zincblende germanium carbide by PET-OMat-S (machine-learned potential) -> average volume per atom 12.2 Å³/atom
fcc tin, (111) surface plane, 13.7 Å thick film by DFT-LDA (remark: doubtful: it includes the strain energy of another functional's geometry) -> specific surface energy 0.47 J m⁻²; vs expt.: Sn (phase not stated): mean surface energy 0.685 J/m² (at high temperature, zero creep)
ordered PbS₀.₅Te₀.₅ in R3̄m, (112̄0) surface plane, 8.7 Å thick film by HSE -> ionization potential 5.04 eV
hexagonal gallium(II) telluride, two-dimensional crystal, 2-layer slab by DFT-LDA -> EA 4.21 eV
InGaP2 in Pmn21, under -2.25% of biaxial strain in the (001) plane by HSE -> calculated width of the largest electronic gap close to EF 1.716 eV, calculated electronic gap between occupied and empty levels 1.716 eV; vs expt.: unstrained InGaP2 (phase not stated): band gap 1.8 eV
AlAsGaSb in P3m1, (112̄0) surface plane, 6.3 Å thick film by GGA-PBE -> EA 4.48 eV
cubic perovskite BTO, neutral vacancy on the Ba sublattice, 35-atom supercell by GGA-PBEsol -> mean radial displacement of the defect's first coordination shell (positive outward) 0.039 Å, greatest distance moved by any host atom 0.083 Å
Al3InGa2P3As3 in Cm, S substituting for P (site 1 of 2), 1 in 9 by GGA-PBEsol -> lattice parameter a 6.902 Å, b 11.94 Å, length of lattice vector c 6.887 Å, mean dopant–neighbour distance over the 4 closest atoms 2.493 Å, volume change per atom 0.205 %